Simulation summary

[DFT-r2SCAN] amorphous InGaZnO4, O atom (bonded to 1 In, 1 Ga and 1 Zn; 3.59 Å from the defect) at an O vacancy holding two H (charge +2; as one H on metal and a hydroxyl; the missing O was bonded to 3 In and 1 Ga; nearest metals In at 2.1 Å, In at 2.2 Å, Ga at 2.3 Å, In at 2.4 Å and Ga at 3.4 Å) (remark: not checked against measurements; a learned potential made the glass; without the cell's charged background, about 0.2 eV higher per unit of positive charge; with the core hole its sign may differ): ΔEB(O 1s, initial state) with respect to the pristine-film O average = -0.03 eV, O 1s binding energy shift without final-state effects, relative to the same atom in the absence of the defect = 0.22 eV